Computed values

transition-state theory on r2SCAN+rVV10 run on hydroxylated hexagonal La2O3(0001), with 10.0 OH per nm², reaction O-H* + Hf(NMe2)4 → O-Hf(NMe2)3* + HNMe2 (Hf(NMe2)4 = tetrakis(dimethylamido)hafnium) at a full inhibitor layer of aniline (bound by aniline + OH* → C6H6N* + H2O; 3.3 per nm²), 1.20 nm² cell, gas at 10 Pa (remark: not checked against measurements; a higher saddle may lie on the way; a product has no bond to the surface, and might desorb; a surface atom is drawn up, over an unknown barrier; an unconfirmed saddle; the separated products may be too high; the slab has a lower form; the surface has many forms, and lower ones may exist; with estimated vibrations) finished: common logarithm of the net per-site reaction rate in s⁻¹ at 150 °C, competition from other reactions ignored = -24.7, common logarithm of the net per-site reaction rate in s⁻¹ at 250 °C, competition from other reactions ignored = -21.0, common logarithm of the net per-site reaction rate in s⁻¹ at 350 °C, competition from other reactions ignored = -18.8
r2SCAN+rVV10 run on clean W(110), reaction [C4H9S]* + Hf(NMe2)4 → NMe2* + [C4H9S]Hf(NMe2)3 (Hf(NMe2)4 = tetrakis(dimethylamido)hafnium) at a full inhibitor layer of butanethiol (bound by BuSH → C4H9S* + ½ H2; 6.1 per nm²), less one molecule per cell,, 1.48 nm² surface unit cell (remark: not checked against measurements; from a constrained structure, not a true saddle; the reference layer relaxed to a lower form) finished: energy of the transition state with respect to the separated reactants = 4.54 eV, activation barrier from the adsorbed state = 5.20 eV